Calculations on the HF + GeH<sub>2</sub>(OH)(SnH<sub>3</sub>) reaction yielding GeH<sub>2</sub>F(OH) + SnH<sub>4</sub> in water (undissociated solutes at 1 mol L⁻¹ in pure water, no explicit solvent molecules) with LC-ωPBE-D3(BJ)/SMD//B3LYP-D4 (remark: checked against only a few measurements; the continuum hydrates HF too weakly) yield a free energy of reaction ΔG<sub>r</sub> (T = 25 °C) of -37.2 kJ mol⁻¹.

Calculations on the aqueous reaction HF + GeH(GeH3)2(SiH3) → GeHF(GeH3)(SiH3) + GeH4 (undissociated molecules at 1 mol/L in pure water, no explicit solvent) with r2SCAN-D4/SMD//B3LYP-D4 (remark: checked against only a few measurements; the continuum hydrates HF too weakly) yield a free energy of reaction ΔG<sub>r</sub> (T = 25 °C) of -12.9 kJ mol⁻¹.

With PBE0-D3(BJ)/SMD//B3LYP-D4, we obtain for the conversion of H<sub>2</sub>O + Sn(OH)<sub>3</sub>(OSnF(OH)<sub>2</sub>) to SnF(OH)<sub>3</sub> + Sn(OH)<sub>4</sub> in water (undissociated solutes at 1 mol L⁻¹ in pure water, no explicit solvent molecules) (remark: checked against only a few measurements) a free energy of reaction ΔG<sub>r</sub> (T = 25 °C) of -6.8 kJ mol⁻¹.

Calculations on the conversion of H<sub>2</sub>O<sub>2</sub> + Hf(OH)<sub>3</sub>(OHf(OH)<sub>3</sub>) to Hf(OH)<sub>3</sub>(OOH) + Hf(OH)<sub>4</sub> in water (undissociated solutes at 1 mol L⁻¹ in pure water, no explicit solvent molecules) with ωB97M-V/C-PCM//B3LYP-D4 (remark: checked against only a few measurements) yield a free energy of reaction ΔG<sub>r</sub> (T = 25 °C) of -2.2 kJ mol⁻¹.